Relaxed structures from a DFT study of As on Si's site at the C core of the 90° Shockley partial in SiC (F-43m)

They can include metastable forms and reference structures, such as a clean host or a free molecule. Learned potentials proposed many of the starting structures, and made any amorphous part.

The defect in the dipole's cell (AsC288Si287, charge +1), relaxed in r2SCAN:
576
Lattice="15.0888 -15.1411 0.0158 16.9147 15.1411 -0.0209 0 0 12.3218" pbc="T T T"
Si 17.459 -12.293 0.013
C 12.053 -10.415 0.01
C 17.397 -10.399 0.01
Si 13.833 -9.783 0.014
C 8.442 -7.88 0.017
C 13.823 -7.883 0.008
C 19.139 -7.871 0.006
Si 10.234 -7.238 0.007
Si 15.597 -7.246 0.034
C 15.645 -5.362 0.006
C 20.928 -5.382 0.006
Si 22.704 -4.786 0.023
Si 6.598 -4.694 0.011
Si 12.083 -4.71 0.007
Si 17.436 -4.728 0.007
C 22.753 -2.901 0.024
C 27.845 -2.917 0.007
C 6.524 -2.803 0.006
C 17.539 -2.844 0.001
Si 2.874 -2.197 0.011
Si 14.03 -2.191 0.006
C 2.615 -0.308 0.032
C 14.294 -0.313 0.003
Si 0.81 0.317 0.004
Si 6.05 0.36 0.017
C 16.278 2.212 -0.002
C 27.267 2.158 0.005
Si 18.08 2.844 -0.005
Si 29.042 2.826 -0.005
Si 12.824 2.899 0
C 18.154 4.734 0
C 23.549 4.683 0.028
C 12.867 4.764 0.005
Si 25.349 5.332 0.005
Si 14.63 5.378 0.003
Si 19.95 5.356 0.005
C 9.34 7.241 -0.003
C 14.636 7.255 0.006
C 19.966 7.254 0.002
Si 11.106 7.851 0.019
Si 16.4 7.888 0
Si 21.754 7.889 0.007
C 11.082 9.714 0.047
C 16.363 9.775 -0.004
C 21.731 9.79 -0.004
Si 12.828 10.354 0.005
Si 18.127 10.408 -0.007
C 18.03 12.298 -0.015
Si 14.47 12.906 -0.017
Si 10.914 0.502 0.138
Si 23.544 2.757 0.065
Si 24.524 -2.324 0.17
C 25.056 -0.5 0.606
Si 8.813 0.505 1.166
C 26.59 -0.493 1.316
C 9.409 -2.731 1.448
C 13.052 -12.935 1.546
C 14.738 -10.406 1.549
C 20.031 -10.368 1.531
C 11.129 -7.885 1.547
C 16.494 -7.886 1.547
C 21.777 -7.883 1.538
Si 18.266 -7.248 1.547
C 12.966 -5.351 1.548
C 18.293 -5.369 1.544
C 7.549 -5.296 1.547
Si 20.071 -4.751 1.546
Si 9.364 -4.658 1.509
C 20.15 -2.869 1.54
C 14.879 -2.835 1.548
Si 16.697 -2.2 1.54
Si 11.335 -2.148 1.527
C 22.172 -0.381 1.489
C 16.937 -0.317 1.526
Si 18.763 0.313 1.499
Si 30.172 0.309 1.511
C 3.261 2.228 1.534
C 13.648 2.22 1.541
C 18.961 2.2 1.528
C 8.449 2.318 1.466
Si 20.795 2.806 1.533
Si 4.984 2.901 1.517
Si 10.201 2.947 1.524
Si 15.426 2.851 1.54
C 15.496 4.737 1.542
C 20.847 4.71 1.543
C 26.243 4.667 1.539
C 10.22 4.795 1.538
Si 6.7 5.4 1.508
Si 11.99 5.381 1.544
Si 17.275 5.369 1.541
C 17.29 7.26 1.541
C 22.667 7.253 1.549
Si 13.748 7.873 1.547
Si 19.071 7.891 1.54
C 13.714 9.749 1.549
C 19.04 9.787 1.536
Si 15.462 10.394 1.536
Si 20.82 10.431 1.535
C 15.37 12.28 1.524
Si 17.108 12.928 1.524
C 16.886 14.821 1.519
Si 14.813 -12.3 1.551
Si 11.128 -9.805 1.553
Si 16.505 -9.776 1.55
Si 12.923 -7.251 1.553
Si 23.549 -7.294 1.55
Si 7.542 -7.229 1.559
C 23.543 -5.446 1.559
Si 25.293 -4.839 1.625
Si 14.768 -4.723 1.551
C 3.824 -2.813 1.555
Si 21.927 -2.271 1.554
Si 26.965 -2.33 1.555
Si 5.609 -2.144 1.568
C 5.336 -0.257 1.613
C 11.757 -0.299 1.589
Si 3.481 0.34 1.564
Si 13.5 0.331 1.559
Si 26.267 2.726 1.552
Si 22.653 5.33 1.567
C 11.989 7.243 1.556
C 25.263 -2.995 1.715
C 24.384 2.108 1.656
Si 23.921 0.233 1.869
C 9.092 -0.277 2.893
Si 8.599 -2.102 3.021
C 29.277 -0.336 3.011
Si 21.342 0.27 3.019
Si 27.401 0.264 2.963
Si 7.579 2.946 3.014
C 7.58 4.801 3.042
C 15.715 -12.927 3.089
Si 17.465 -12.29 3.092
C 12.05 -10.422 3.089
C 17.396 -10.403 3.087
Si 13.831 -9.785 3.087
Si 19.152 -9.762 3.081
C 8.441 -7.883 3.096
C 13.824 -7.887 3.086
C 19.133 -7.889 3.083
Si 15.606 -7.254 3.085
Si 20.899 -7.274 3.08
Si 10.232 -7.229 3.084
C 15.646 -5.366 3.084
C 20.904 -5.417 3.085
C 10.256 -5.301 3.071
Si 22.672 -4.845 3.092
Si 12.076 -4.7 3.087
Si 17.433 -4.731 3.083
Si 6.65 -4.636 3.093
C 22.676 -3.02 3.089
C 27.848 -2.903 3.102
C 12.164 -2.804 3.096
C 17.536 -2.847 3.08
C 6.646 -2.668 3.091
Si 2.866 -2.199 3.089
Si 14.022 -2.186 3.09
Si 19.328 -2.221 3.077
C 2.623 -0.307 3.087
C 14.297 -0.307 3.111
C 19.547 -0.335 3.056
Si 0.822 0.32 3.07
Si 10.864 0.348 3.091
Si 16.105 0.326 3.086
C 11.015 2.237 3.06
C 16.286 2.212 3.078
C 21.659 2.157 3.096
C 27.243 2.164 3.065
C 5.823 2.351 3.068
Si 18.087 2.842 3.073
Si 29.031 2.817 3.06
Si 12.79 2.856 3.076
C 12.847 4.735 3.083
C 18.159 4.735 3.078
C 23.546 4.682 3.128
Si 25.35 5.329 3.086
Si 9.344 5.399 3.074
Si 14.619 5.363 3.082
Si 19.956 5.359 3.082
C 14.629 7.244 3.085
C 9.339 7.252 3.082
C 19.977 7.265 3.08
Si 11.109 7.847 3.102
Si 16.396 7.882 3.081
Si 21.77 7.906 3.085
C 11.091 9.699 3.129
C 16.36 9.77 3.077
C 21.762 9.83 3.075
Si 12.827 10.357 3.094
Si 18.123 10.406 3.074
C 18.025 12.296 3.064
Si 14.465 12.915 3.056
Si 6.014 0.5 3.215
Si 23.533 2.758 3.185
Si 24.358 -2.348 3.267
C 23.844 -0.514 3.732
Si 8.106 0.51 4.25
C 22.305 -0.502 4.404
C 26.733 -0.381 4.548
C 8.438 2.32 4.549
C 13.038 -12.939 4.622
Si 14.807 -12.305 4.627
C 14.734 -10.41 4.628
C 20.03 -10.364 4.63
Si 11.146 -9.782 4.628
Si 16.503 -9.779 4.624
C 11.139 -7.872 4.623
C 16.491 -7.889 4.624
C 21.779 -7.881 4.62
Si 18.263 -7.253 4.619
Si 23.55 -7.284 4.637
Si 7.541 -7.23 4.636
Si 12.929 -7.246 4.619
C 12.971 -5.351 4.621
C 18.288 -5.376 4.624
C 23.545 -5.429 4.644
C 7.549 -5.3 4.633
Si 20.064 -4.765 4.622
Si 9.361 -4.661 4.622
Si 14.771 -4.724 4.618
C 20.136 -2.893 4.621
C 3.807 -2.831 4.623
C 14.886 -2.839 4.624
C 9.402 -2.734 4.619
Si 21.909 -2.328 4.611
Si 26.96 -2.273 4.632
Si 16.699 -2.2 4.62
Si 5.574 -2.145 4.628
C 16.94 -0.318 4.621
Si 3.418 0.332 4.646
Si 13.436 0.343 4.647
Si 18.743 0.317 4.602
Si 30.152 0.306 4.57
C 3.254 2.228 4.621
C 13.636 2.222 4.621
C 18.949 2.205 4.617
Si 15.423 2.848 4.617
Si 20.776 2.821 4.621
Si 26.338 2.806 4.637
Si 4.98 2.907 4.62
Si 10.195 2.901 4.598
C 15.493 4.735 4.621
C 20.84 4.721 4.627
C 26.279 4.712 4.622
C 10.216 4.766 4.609
Si 22.646 5.342 4.649
Si 6.701 5.399 4.593
Si 11.984 5.37 4.626
Si 17.275 5.366 4.619
C 11.987 7.235 4.638
C 17.289 7.256 4.62
C 22.664 7.26 4.63
Si 13.748 7.867 4.627
Si 19.069 7.886 4.62
C 13.716 9.741 4.628
C 19.036 9.78 4.613
Si 15.462 10.395 4.616
Si 20.814 10.422 4.614
C 15.369 12.286 4.602
Si 17.109 12.93 4.602
C 16.888 14.824 4.584
Si 25.302 -4.827 4.684
C 25.278 -2.975 4.74
Si 11.292 -2.151 4.65
C 5.163 -0.283 4.682
C 11.575 -0.269 4.694
C 24.557 2.142 4.741
Si 24.988 0.259 4.954
C 7.825 -0.284 5.961
Si 21.515 0.261 6.048
Si 15.597 -7.246 6.138
Si 8.317 -2.136 6.093
C 19.635 -0.337 6.102
C 29.36 -0.34 6.126
Si 27.566 0.262 6.081
C 21.69 2.158 6.138
C 5.874 2.256 6.144
Si 7.589 2.933 6.102
C 7.579 4.789 6.128
Si 9.346 5.386 6.148
C 18.03 12.298 6.146
Si 14.47 12.906 6.143
C 15.709 -12.928 6.17
Si 17.459 -12.293 6.17
C 12.053 -10.414 6.171
C 17.397 -10.399 6.165
Si 13.833 -9.783 6.166
Si 19.153 -9.747 6.161
C 8.442 -7.88 6.177
C 13.823 -7.883 6.166
C 19.139 -7.871 6.16
Si 20.914 -7.254 6.16
Si 10.234 -7.238 6.161
C 15.645 -5.362 6.165
C 20.928 -5.382 6.166
C 10.271 -5.327 6.151
Si 22.704 -4.786 6.183
Si 6.598 -4.694 6.172
Si 12.083 -4.71 6.157
Si 17.436 -4.728 6.16
C 22.753 -2.901 6.185
C 27.845 -2.917 6.168
C 6.524 -2.803 6.167
C 12.194 -2.822 6.161
C 17.539 -2.844 6.161
Si 2.874 -2.197 6.172
Si 14.031 -2.191 6.16
Si 19.34 -2.218 6.152
C 2.615 -0.308 6.193
C 14.294 -0.313 6.164
Si 0.81 0.317 6.164
Si 16.094 0.326 6.151
Si 6.05 0.36 6.177
C 16.278 2.212 6.159
C 27.267 2.158 6.166
C 11.071 2.346 6.153
Si 18.08 2.844 6.155
Si 23.544 2.757 6.226
Si 29.042 2.826 6.153
Si 12.824 2.899 6.161
C 18.154 4.734 6.161
C 23.549 4.683 6.189
C 12.867 4.764 6.166
Si 25.349 5.332 6.165
Si 14.63 5.378 6.163
Si 19.95 5.356 6.165
C 9.34 7.241 6.158
C 14.636 7.255 6.167
C 19.966 7.254 6.163
Si 11.106 7.851 6.18
Si 16.4 7.888 6.161
Si 21.754 7.889 6.167
C 11.082 9.714 6.208
C 16.363 9.775 6.157
C 21.731 9.79 6.157
Si 12.828 10.354 6.166
Si 18.127 10.408 6.154
Si 24.524 -2.324 6.331
Si 10.913 0.502 6.299
C 25.056 -0.5 6.767
Si 8.813 0.505 7.327
C 26.59 -0.494 7.477
C 9.41 -2.731 7.609
C 22.172 -0.381 7.65
C 8.449 2.318 7.627
C 13.051 -12.936 7.707
Si 14.813 -12.307 7.71
C 14.738 -10.408 7.709
C 20.031 -10.368 7.691
Si 11.126 -9.807 7.71
Si 16.51 -9.804 7.703
C 11.127 -7.887 7.708
C 16.511 -7.898 7.673
C 21.777 -7.883 7.698
Si 23.55 -7.294 7.711
Si 7.542 -7.229 7.719
Si 12.908 -7.245 7.685
Si 18.294 -7.243 7.699
C 12.965 -5.351 7.708
C 18.294 -5.368 7.704
C 23.543 -5.446 7.719
C 7.55 -5.296 7.708
Si 9.364 -4.658 7.668
Si 14.757 -4.711 7.683
Si 20.077 -4.749 7.705
C 20.151 -2.868 7.7
C 3.824 -2.813 7.716
C 14.879 -2.833 7.709
Si 21.928 -2.27 7.714
Si 26.966 -2.33 7.716
Si 16.699 -2.198 7.697
Si 5.609 -2.145 7.729
Si 11.335 -2.148 7.687
C 16.937 -0.317 7.687
Si 3.481 0.339 7.724
Si 13.499 0.331 7.719
Si 18.763 0.314 7.659
Si 30.172 0.307 7.672
C 3.261 2.228 7.694
C 13.648 2.22 7.702
C 18.961 2.2 7.689
Si 26.267 2.726 7.712
Si 20.795 2.806 7.694
Si 4.985 2.9 7.677
Si 10.2 2.947 7.685
Si 15.425 2.851 7.701
C 15.495 4.737 7.703
C 20.847 4.71 7.704
C 26.243 4.667 7.7
C 10.22 4.795 7.699
Si 22.653 5.33 7.728
Si 6.701 5.4 7.668
Si 11.99 5.381 7.705
Si 17.275 5.369 7.702
C 11.989 7.243 7.717
C 17.29 7.259 7.702
C 22.667 7.254 7.71
Si 13.748 7.873 7.708
Si 19.071 7.891 7.701
C 13.714 9.749 7.71
C 19.04 9.787 7.697
Si 15.462 10.394 7.697
Si 20.82 10.431 7.696
C 15.37 12.28 7.685
Si 17.108 12.928 7.684
C 16.886 14.821 7.679
Si 25.294 -4.838 7.786
C 5.336 -0.257 7.774
C 11.757 -0.299 7.75
C 24.384 2.108 7.817
C 25.263 -2.995 7.876
Si 23.921 0.233 8.03
C 9.092 -0.277 9.054
Si 27.4 0.262 9.124
C 15.715 -12.928 9.25
C 12.046 -10.423 9.25
C 17.397 -10.405 9.248
Si 13.827 -9.816 9.248
Si 19.156 -9.766 9.242
C 13.784 -7.901 9.247
C 19.134 -7.889 9.243
As 15.607 -7.255 9.246
Si 20.906 -7.273 9.241
Si 10.23 -7.227 9.245
C 20.905 -5.416 9.246
C 10.256 -5.301 9.232
C 15.644 -5.324 9.245
Si 12.074 -4.698 9.248
Si 17.461 -4.717 9.244
C 17.536 -2.843 9.241
Si 2.866 -2.2 9.25
Si 19.332 -2.217 9.238
Si 8.599 -2.102 9.182
C 2.623 -0.307 9.248
C 19.547 -0.333 9.217
C 29.277 -0.336 9.172
Si 0.822 0.317 9.231
Si 16.105 0.327 9.247
Si 21.343 0.271 9.179
C 11.015 2.237 9.221
C 16.286 2.212 9.239
C 27.242 2.163 9.226
C 5.822 2.351 9.229
Si 18.087 2.842 9.234
Si 29.029 2.811 9.221
Si 7.579 2.946 9.175
Si 12.79 2.856 9.237
C 12.846 4.735 9.244
C 18.159 4.735 9.239
C 7.58 4.801 9.203
Si 25.35 5.328 9.247
Si 9.345 5.399 9.234
Si 14.619 5.363 9.243
Si 19.956 5.359 9.243
C 14.629 7.244 9.246
C 9.339 7.252 9.243
C 19.977 7.265 9.241
Si 16.396 7.882 9.242
Si 21.77 7.906 9.246
C 16.359 9.77 9.238
C 21.762 9.83 9.236
Si 18.123 10.406 9.235
C 18.025 12.296 9.225
Si 14.465 12.915 9.217
Si 17.467 -12.297 9.253
C 8.442 -7.883 9.257
Si 22.675 -4.845 9.253
Si 6.65 -4.636 9.254
C 22.677 -3.019 9.25
C 27.848 -2.903 9.263
C 12.164 -2.804 9.257
C 6.646 -2.668 9.252
Si 14.02 -2.184 9.251
C 14.296 -0.307 9.272
Si 10.864 0.348 9.252
C 21.659 2.158 9.257
Si 23.533 2.758 9.346
C 23.546 4.683 9.289
Si 11.109 7.847 9.263
C 11.091 9.699 9.29
Si 12.827 10.357 9.255
Si 24.359 -2.348 9.428
Si 6.014 0.5 9.376
C 23.845 -0.513 9.893
Si 8.106 0.51 10.411
C 22.305 -0.501 10.566
C 26.733 -0.381 10.709
Si 30.151 0.305 10.732
C 8.438 2.32 10.71
C 16.888 14.824 10.745
C 13.037 -12.939 10.783
Si 14.807 -12.312 10.79
C 14.734 -10.412 10.79
C 20.03 -10.364 10.791
Si 11.145 -9.784 10.793
Si 16.507 -9.807 10.793
C 11.136 -7.874 10.784
C 16.508 -7.901 10.82
C 21.779 -7.881 10.782
Si 23.551 -7.284 10.799
Si 7.541 -7.23 10.798
Si 12.913 -7.24 10.81
Si 18.291 -7.247 10.789
C 12.97 -5.351 10.784
C 18.289 -5.375 10.785
C 23.545 -5.429 10.806
C 7.549 -5.3 10.794
Si 20.07 -4.763 10.785
Si 25.303 -4.827 10.845
Si 9.361 -4.66 10.785
Si 14.76 -4.711 10.808
C 20.137 -2.892 10.782
C 3.807 -2.831 10.784
C 14.886 -2.837 10.784
C 9.402 -2.734 10.78
Si 21.91 -2.327 10.773
Si 26.96 -2.273 10.793
Si 11.292 -2.15 10.812
Si 16.701 -2.198 10.785
Si 5.574 -2.146 10.789
C 5.163 -0.283 10.843
C 16.94 -0.318 10.782
Si 3.419 0.331 10.808
Si 13.435 0.343 10.808
Si 18.744 0.318 10.764
C 3.254 2.228 10.783
C 13.636 2.222 10.782
C 18.949 2.205 10.778
Si 15.423 2.848 10.778
Si 20.776 2.821 10.782
Si 26.337 2.806 10.799
Si 4.98 2.906 10.781
Si 10.195 2.901 10.759
C 15.493 4.735 10.782
C 20.84 4.721 10.788
C 26.278 4.712 10.783
C 10.216 4.767 10.77
Si 22.646 5.342 10.81
Si 6.702 5.398 10.755
Si 11.984 5.37 10.787
Si 17.275 5.366 10.78
C 11.987 7.235 10.799
C 17.289 7.256 10.781
C 22.664 7.26 10.791
Si 13.748 7.867 10.788
Si 19.069 7.886 10.781
C 13.716 9.741 10.789
C 19.036 9.78 10.774
Si 15.462 10.395 10.777
Si 20.814 10.421 10.775
C 15.369 12.286 10.763
Si 17.109 12.929 10.763
C 25.278 -2.975 10.901
C 11.575 -0.269 10.855
C 24.557 2.142 10.902
Si 24.988 0.259 11.115
C 7.825 -0.284 12.122
Si 21.515 0.261 12.21
Si 27.566 0.262 12.243
C 15.709 -12.928 12.332
Si 19.153 -9.747 12.325
Si 20.914 -7.254 12.325
C 10.271 -5.327 12.312
C 12.194 -2.822 12.322
Si 19.34 -2.218 12.315
Si 8.317 -2.136 12.254
C 19.635 -0.337 12.264
C 29.36 -0.34 12.287
Si 16.094 0.326 12.314
C 21.69 2.158 12.299
C 5.874 2.256 12.306
C 11.071 2.346 12.314
Si 7.589 2.933 12.263
C 7.579 4.789 12.289
Si 9.346 5.386 12.309
